Calculated properties

Calculations on a vacuum-separated Hf$_{0.5}$Zr$_{0.5}$O$_2$ (001) slab containing 7 cation layers and constructed from the monoclinic structure (space group P21/c) (clean surfaces, Hf and Zr occupying alternate lattice planes) with one-shot HSE06 on r2SCAN+rVV10 orbitals and geometries (remark: not checked against measurements; the k-mesh can miss a band edge) yield an IP (surface with the higher vacuum level) of 8.08 eV, a surface ionization potential on the side where the vacuum level lies lower of 7.96 eV, an EA (higher-vacuum-level surface) of 3.01 eV, a χ (surface with lower E$_{vac}$) of 2.90 eV and a calculated energy band gap (counting any surface states) of 5.06 eV.
With transition-state theory with Eckart tunneling on CCSD(T)//ωB97X-D3(BJ), we obtain for gas-phase abstraction from SiH$_3$N(CH$_3$)$_2$ by atomic hydrogen to form SiH$_2$N(CH$_3$)$_2$ and H$_2$ (remark: this method's rates of abstraction were about tenfold off measurements) a decadic logarithm of the reaction rate constant in cm³ per molecule per second at 100 °C in the high-pressure limit of -12.3, a decadic logarithm of the reaction rate constant in cm³ per molecule per second at 200 °C in the high-pressure limit of -11.9, a decadic logarithm of the reaction rate constant in cm³ per molecule per second at 300 °C in the high-pressure limit of -11.6 and a decadic logarithm of the reaction rate constant in cm³ per molecule per second at 400 °C in the high-pressure limit of -11.4.
Calculations on the N_Zr substitutional defect in freestanding single-layer β-ZrNCl with rev-vdW-DF2 (remark: not checked against measurements) yield a formation energy when neutral (from N2 gas and hcp Zr) of 10.25 eV.
With rev-vdW-DF2, we obtain for an ordered monolayer of the amine C4H11N (R-NH2 → RNH2*, R = butyl) on clean Cu$_2$O(111) (packing density 3.23 molecules/nm², 1 per supercell) (remark: this kind of calculation missed its lab check; such changes were mostly too negative; a non-stoichiometric surface may be more stable; includes a rearrangement of the surface) a work function change upon coating (vacuum level shift, no band bending) of -2.47 eV.
With r2SCAN ΔSCF on r2SCAN+rVV10 geometries, we obtain for a C atom (bonded to H and 2 C, and to Hf of the surface) of intact adsorbed MgCp2 on hydroxylated monoclinic HfO2(-111), with 2.3 terminal OH and 2.3 bridging OH per nm² (coverage 0.76 per nm²) (remark: not checked against measurements; partly dissociated, with a bond stretched by over 18%) a shift in carbon 1s binding energy from that of carbon bonded to H, 2 C and Mg in gaseous bis(cyclopentadienyl)magnesium of -1.51 eV, an initial-state part of the C 1s shift (relative to C bonded to H, 2 C and Mg in gaseous MgCp2) of -0.17 eV and a final-state (screening) part of the C 1s shift (relative to C bonded to H, 2 C and Mg in gaseous MgCp2) of -1.34 eV.
With ωB97M-V/SMD//B3LYP-D4 with 12 explicit outer waters plus a DLPNO-CCSD(T) correction found without them, we obtain for [TiO(OH)$_4$]²⁻(aq) + C$_2$H$_5$NO$_2$(aq) ⇌ [TiO(C$_2$H$_4$NO$_2$)(OH)$_3$(H$_2$O)]²⁻(aq) (ligand, in any protonation state: glycinate) (remark: not checked against measurements, and ωB97M-V/SMD's mean absolute error on binding constants is 1.8 log units) a decadic logarithm of K$_{eq}$ at 25 °C of 1.6.
Calculations on Si–Sn bond cleavage in Si(OH)$_3$-SnH$_3$ (a cluster model of SiGeSn) by F⁻ in aqueous solution (plus 3 explicit H2O, etchant conc. 1 M, proceeding associatively) with r2SCAN-D4/SMD//B3LYP-D4 (remark: this method missed its lab check; in ωB97M-V/SMD it lies below a neighboring minimum, so is no barrier from that side) yield a Gibbs free energy change ΔG on going from the separated reactants to the second TS (Si–Sn scission) at 25 °C of 8.6 kJ/mol.
Calculations on a Ga atom (with a share of the trapped electrons; neighbours O at 1.87, 1.90 and 1.97 Å; nearest metal In at 2.65 Å; 1.51 Å from the defect) at an O vacancy (charge 0; the missing O was bonded to 1 In and 2 Ga; nearest metals Ga at 1.5 Å, In at 1.7 Å, Ga at 2.9 Å, In at 3.0 Å and Zn at 3.2 Å) in a-In–Ga–Zn–O with cation ratio In:Ga:Zn = 4:2:3 with LAK on r2SCAN geometries (remark: such values missed their lab check; a learned potential made the glass) yield a ⁷¹Ga C_Q of 24.4 MHz and a η (EFG) of 0.87.
Calculations on a neutral Ge atom interacting with a neutral Mo atom in vacuum (lowest state found, impact parameter b = 0, vs. E$_{cm}$) with scalar-relativistic CCSD(T) (remark: not checked against measurements) yield a classical turning point at 1 eV of 1.857 Å, a classical turning point at 3 eV of 1.761 Å, a classical turning point at 10 eV of 1.584 Å, a classical turning point at 30 eV of 1.368 Å, a classical turning point at 100 eV of 1.094 Å and a classical turning point at 300 eV of 0.846 Å.
Calculations on the aqueous cleavage of the Si-Ge bond of Si(OSiH3)2(GeH3)-GeH3 (a cluster model of SiGe under its native oxide) by water (adduct-free direct route in pure H₂O, 3 explicit waters in addition to the reactants) with r2SCAN-D4/SMD//B3LYP-D4 (remark: this method missed its lab check) yield a complexation free energy at 25 °C (reactant complex minus separated reactants) of 22.9 kJ/mol, a G(TS1) − G(separated reactants) at 25 °C (forming Si–O and breaking Si–Ge with H transfer) of 69.6 kJ/mol, an intermediate free energy referenced to the free reactants (bond broken, entering group bonded to the centre, 25 °C) of 37.1 kJ/mol and a free energy of the product complex with respect to the isolated reactants at 25 °C of -83.2 kJ/mol.
With ωB97X-D3(BJ), we obtain for gaseous Ti(OEt)⁺ (triplet, cation of: ethoxotitanium) a net Hirshfeld charge on the Ti atom of 1.00 e, a Hirshfeld partial charge of the ethoxo group of 0.00 e, a Hirshfeld spin density on Ti of 2.00 and a Hirshfeld spin population on the ethoxy ligand of 0.00.
With r2SCAN, we obtain for a Zn atom (bonded to 4 O; to 5 O without the defect; 2.25 Å from the defect) at an O vacancy (charge 0; the missing O was bonded to 1 In, 1 Ga and 2 Zn; nearest metals In at 1.5 Å, Zn at 2.2 Å, Zn at 2.3 Å, Ga at 2.7 Å and Zn at 3.5 Å) in a-In–Ga–Zn–O with cation ratio In:Ga:Zn = 1:1:2 (remark: not checked against measurements; a learned potential made the glass; with the core hole its sign may differ) an initial-state Zn 1s core-level shift (CLS) from the mean Zn binding energy in the defect-free film of 0.14 eV and a Zn 1s BE shift (initial state only, same atom, defective minus pristine) of -0.07 eV.
With r2SCAN, we obtain for Ta at the coincidence interface of Cu(111) with Ta-terminated WC-type TaN(0001) (one solute atom per 0.66 nm², matched at 4:3 surface cells, rotated by 30°, TaN strained by -0.6% and -0.6%) (remark: not checked against measurements; an idealized interface, with no sites tried inside the TaN; the host has moments that may be an artifact; the conductor would break within itself first) a solute free-surface segregation energy, TaN fracture surface vs bulk Cu substitutional site (negative if favourable) of 0.09 eV.
With LAK on r2SCAN geometries, we obtain for an O atom (bonded to 2 In and 1 Ga; 3.39 Å from the defect) at interstitial H (charge -1; as a hydroxyl; nearest metals Ga at 2.3 Å, Ga at 2.6 Å, In at 2.9 Å, Ga at 2.9 Å and Zn at 3.0 Å) in InGaZnO$_4$ (amorphous, quench rate = 270 K/ps) (remark: such values missed their lab check; a learned potential made the glass; metals trap two of the electrons, and in HSE06 such forms are almost never as stable as charge +1; includes a lasting rearrangement of the glass) a ¹⁷O QCC (C_Q) of 5.37 MHz.
With r2SCAN-D4/SMD//B3LYP-D4, we obtain for CH$_3$C(O)OOH + SiH(SiH$_3$)$_3$ → CH$_3$COOH + Si(OH)(SiH$_3$)$_3$ (in water) (1 mol dm⁻³ in pure water, undissociated forms, no explicit solvent) (remark: checked against only a few measurements) a Gibbs free energy change for the reaction at 25 °C of -381.6 kJ/mol.
With r2SCAN with HSE06 band edges, we obtain for a Pt substitutional on Ge (Pt$_{Ge}$) in zinc-blende Ge$_{0.5}$Si$_{0.5}$ (remark: unreliable, as a larger cell changes the relaxation energy greatly) a ⟨ħω⟩ (h⁺ capture, initial q = -1) of 34 meV.
With PBE0-D3(BJ)//ωB97X-D3(BJ), we obtain for gaseous GeH3I (name: iodogermane) (remark: not checked against measurements; probably a little low, as the bonds to iodine come out too short) an anion vertical electron detachment energy (VEDE) of 2.10 eV.
Calculations on C-substituted InP (F-43m, In-site dopant fraction 6.25%, dopant concentration 1.2×10²¹ cm⁻³) (periodic array of neutral dopants, at the undoped r2SCAN+rVV10 lattice, site symmetry 3m, no spin-orbit coupling) with TASK on r2SCAN geometries (remark: not checked against measurements; another form is close in energy, and other methods may prefer it; the valence band edge is ill-defined) yield a calculated mean in-gap impurity-band position ⟨E$_{IB}$⟩ − E$_{VBM}$ (majority spin) of 0.49 eV, a calculated energy of the in-gap impurity band bottom in the majority-spin channel with respect to the valence band edge of 0.32 eV, a calculated top of the majority-spin in-gap impurity band relative to the VBM of 0.60 eV, a proportion of majority-spin in-gap impurity band states occupied by electrons of 100 %, a dopant (C) contribution to the spin-majority defect band in the gap of 27 % and a combined contribution of the sites adjacent to the C dopant to the spin-majority defect band in the gap of 25 %.
Calculations on the reaction O-H* + ZrCp(NMe2)3 → O-Zr(C5H5)(NMe2)2* + HNMe2 (first ligand exchange) on hydroxylated monoclinic ZrO2(001), with 7.5 bridging OH per nm² (1.07 nm² cell) with HSE06-D3(BJ)//r2SCAN+rVV10 (remark: not checked against measurements; includes a rearrangement after desorption) yield an E$_{des}$ (product) of -0.28 eV.
With r2SCAN-D4/SMD//B3LYP-D4, we obtain for aqueous-phase scission of the zirconium–oxygen bond in ZrF$_3$-OZr(OH)$_3$ (a molecular model for ZrO$_2$) by H$_3$PO$_4$ (alternative path (not the lowest found) with the incoming ligand adding to the metal first, 3 extra explicit waters, 1 M etchant) (remark: this method missed its lab check; the metal has fewer neighbors than in many solids, so may react far more easily than its film; the metal may hold too few waters; ωB97M-V's barriers on metals are below measured ones; forms with a further bridge, which can be much lower, were left out) a Gibbs energy of activation at 25 °C taken as the largest increase from the reactants or any preceding minimum of 60.0 kJ/mol.
Calculations on CoCp(CO)2 adsorbed on bare RuAl(110) (coverage 1.00 per nm², intact) with r2SCAN+rVV10 yield a Bader charge on the adsorbate (net, positive for electron loss) of -1.54 e and a change in work function on adsorption (ΔΦ) of -0.58 eV.
Calculations on zinc blende Al0.75Sc0.25N with Be on 18.8% of the cation sites and compensating vacancies on 6.25% of the N sites (stress-free, one quasi-random Al27Sc12Be9N45 cell) with PBEsol (remark: not checked against measurements) yield an energy relative to the wurtzite-type (B4) structure of 74.1 meV per formula unit.
Calculations on the elementary step Al(CH$_3$)Br* + * → Al(CH$_3$)* + Br* on Al$_3$Ti(110) with Al termination with harmonic transition-state theory on rev-vdW-DF2 (remark: this method missed its lab check on barriers) yield a base-10 logarithm of the forward reaction rate constant in s⁻¹ at 200 °C of 11.0, a base-10 logarithm of the forward reaction rate constant in s⁻¹ at 300 °C of 11.3, a base-10 logarithm of the forward reaction rate constant in s⁻¹ at 400 °C of 11.5 and a log10 of the reverse rate constant in s⁻¹ at 300 °C, per site at unit coverages of 12.3.
Calculations on gaseous AuCl(CNMe) (CNMe: methyl isocyanide) with PBE0-D3(BJ) yield a μ of 9.58 D, an orbital energy of the HOMO of -7.33 eV, a calculated frontier orbital energy gap of 6.19 eV, a zero-point vibrational energy (ZPVE) of 128.8 kJ/mol, an entropy at 298 K and standard pressure of 343 J/(mol K) and a wavenumber of the strongest IR-active mode in the harmonic approximation of 2341 1/cm.
With ωB97X-D3(BJ), we obtain for gaseous RhCp(C2H4)(CO) (name: carbonyl(cyclopentadienyl)(ethylene)rhodium) a zero-point vibrational energy (ZPVE) of 4.044 eV.
With r2SCAN, we obtain for F on O's site in MgO (space group Fm-3m) (in its lowest form at each charge) (remark: not checked against measurements) a V$_{rel}$ (q = +1, E$_F$ = VBM) of 2.1 Å3, a relaxation volume ΔV$_{rel}$ of the +1 charge state, Fermi energy at the conduction band edge of 11.9 Å3, a biaxial strain coefficient of the formation energy ((001) plane, tensile strain positive) in charge state +1, Fermi energy at the valence-band maximum of -30 meV/% and a strain sensitivity of the charged-state formation energy at the VBM, q = +1, uniaxial tensile stress along [110], signed per unit tensile strain of -14 meV/%.
With r2SCAN, we obtain for Ir (space group #225) (under (001)[110] shear, all other stress components relaxed) (remark: not checked against measurements; in r2SCAN an instability sets in before the peak) an engineering shear strain γ$_m$ corresponding to the stress maximum of 17.5 %.
With ωB97M-V//ωB97X-D3(BJ), we obtain for gaseous MnCp(OH) (name: (cyclopentadienyl)(hydroxo)manganese) a Mn 4s contribution to the orbital occupied by the extra electron at the optimized anion geometry of 53 %, a Mn 3d contribution to the orbital occupied by the extra electron at the optimized anion geometry of 23 %, a fraction of the relaxed anion's excess-electron orbital outside the occupied free-atom shells of 19 % and a root-mean-square radius of the excess electron's orbital at the optimized anion geometry of 2.5 Å.
With r2SCAN ΔSCF on r2SCAN+rVV10 geometries, we obtain for a C atom (in C8H21N2Si; bonded to 3 H and C; one of 4 alike) of reacted SiH2(NEt2)2 (split into C8H21N2Si (on Co and Si) and H (on Co)) on bare CoSi2(111), ending in a Si-Co-Si trilayer (coverage 0.91 per nm²) (remark: not checked against measurements; other products may be lower; the hole is probably overscreened in this small cell) a core-level C 1s binding-energy shift (relative to C bonded to 3 H and C in gaseous SiH2(NEt2)2, after adding the adsorbate-free surface's work function) of 0.25 eV and a final-state (screening) part of the C 1s shift (relative to C bonded to 3 H and C in gaseous SiH2(NEt2)2, after adding the adsorbate-free surface's work function) of -1.66 eV.
With ωB97X-D3(BJ), we obtain for gaseous OEt (name: ethoxyl radical) (remark: a structure keeps a stray imaginary mode) a Hirshfeld partial charge on the CH$_3$ unit of 0.02 e, a Hirshfeld partial charge on the CH$_2$ unit of 0.12 e, a net Hirshfeld charge on the O atom of -0.14 e, a Hirshfeld spin on the CH$_3$ unit of 0.01, a Hirshfeld spin on the CH$_2$ unit of 0.17 and a Hirshfeld spin density on O of 0.82.
Calculations on an In atom (bonded to 6 O; 3.71 Å from the defect) at an O vacancy (charge 0; the missing O was bonded to 1 In and 2 Zn; nearest metals In at 1.7 Å, Zn at 1.7 Å, Zn at 2.6 Å, In at 3.5 Å and In at 3.6 Å) in amorphous In-Zn oxide (In:Zn = 5:1) with LAK on r2SCAN geometries (remark: such values missed their lab check, which had only other elements; a learned potential made the glass; the sign means little, as η is near 1) yield a C_Q (e²qQ/h) of ¹¹⁵In of -257 MHz.
Calculations on a free-standing (110) slab, 1.17 nm thick, of Ta (space group #229) (slab of 5 atomic layers, ordered O adlayer (6.5 atoms/nm²) on the top surface, 300 K, transport along [001]) with r2SCAN (remark: not checked against measurements) yield a conductance per unit width in the ballistic limit of 20.4 G₀/nm, a Sharvin conductance per unit cross section G$_{Sh}$/A of 1.35 ×10¹⁵ S/m², a ballistic conductance per area normalized to the bulk value of 0.767, a conductivity relative to bulk at the same constant relaxation time of 0.589 and a fraction of the adsorbate-free film's ballistic conductance along the same lattice direction of 0.875.